DFT results

Within LDA, rorisite (CaFCl) (P4/nmm, tetragonal) is found to have a CBM effective mass of 0.68 m_e. Within PBEsol, GeSi₂O₆ (C222, orthorhombic) (+2% axial strain in the [001] direction) is found to have a CBM effective mass of 0.54 m_e. Within r2SCAN+D3(BJ), CuGaCl₄ (P2/m, monoclinic) (remark: doubtful) is found to have a CBM effective mass of 0.70 m_e. Within r2SCAN+D3(BJ), GaBP2 (R3m) (-1.6% biaxial strain in the (0001) plane) is found to have a CBM effective mass of 0.31 m_e. Within optB88-vdW, ordered W₀.₇₅Mo₀.₂₅S₂ (Imm2, orthorhombic) (uniaxial [100] strain of -3%, laterally clamped) (remark: doubtful) is found to have a CBM effective mass of 0.57 m_e. A free-standing 2D crystal of MoSSe (uniaxial strain of -0.75% in the sheet plane, transverse to the shortest primitive vector) was studied in GFN1-xTB (tight binding), where its CBM effective mass equals 0.57 m_e. InGa₂Al₃N₆ (Cm, monoclinic) was studied in LDA, where its CBM effective mass equals 0.24 m_e. Within r2SCAN, SnGeSSe (R3m, rhombohedral) is found to have a CBM effective mass of 0.26 m_e. Within PBEsol, a free-standing 2D crystal of Hf₂ZrTi₂S₁₀ (uniaxial strain of +0.5% in the sheet plane, transverse to the shortest primitive vector) (remark: doubtful) is found to have a CBM effective mass of 0.48 m_e. Within mBJ, ordered Sn₀.₅Ge₀.₅O₂ (Pmn2₁, orthorhombic) (-2% axial strain in the [100] direction) is found to have a CBM effective mass of 0.28 m_e. Within SCAN, a free-standing 2D crystal of SnPtS₄ is found to have a CBM effective mass of 0.53 m_e. Within PBE, Sc7InN8 (C2/m) (+2.25% uniaxial strain along [010]) is found to have a CBM effective mass of 0.30 m_e. monoclinic lithium sulfate (uniaxial [010] strain of -2.25%, laterally clamped) was studied in r2SCAN, where its CBM effective mass equals 0.63 m_e. HSe (P4₁2₁2, tetragonal) was studied in LDA, where its CBM effective mass equals 0.63 m_e. Within GLLB-SC, ordered Sn₀.₁Si₀.₄Ge₀.₅ (I4̄, tetragonal) (-1.6% axial strain in the [001] direction) is found to have a CBM effective mass of 0.27 m_e. Within PBE, La₂PbSnO₆ (I4/m, tetragonal) is found to have a CBM effective mass of 1.44 m_e. Within PBEsol, Sr₂HfTiO₆ (Pmm2, orthorhombic) (remark: doubtful) is found to have a CBM effective mass of 0.89 m_e. Within PBEsol, Cd4SSe3 (Cm) (+1% uniaxial strain along [010]) is found to have a CBM effective mass of 0.07 m_e. Within revPBE, Li2YBiS4 (C2/m) is found to have a CBM effective mass of 0.42 m_e. Within r2SCAN, TaSbO₅ (P1, triclinic) (P1 ordered phase, 67% dissimilar pairs) is found to have a CBM effective mass of 0.53 m_e. GaVC₂ (Cm, monoclinic) ((001) plane strained biaxially by +4.5%, remaining dimensions unchanged) was studied in PBEsol, where its CBM effective mass equals 1.45 m_e. Within AM05, Ge₂CO₆ (C222, orthorhombic) (under 2.5 GPa) is found to have a CBM effective mass of 0.49 m_e. Within LDA, HgAl₂Te₄ (I4̄, tetragonal) (under 4 GPa) is found to have a CBM effective mass of 0.23 m_e. Li₂AgBr₃ (C2/m, monoclinic) was studied in PBE, where its CBM effective mass equals 0.32 m_e.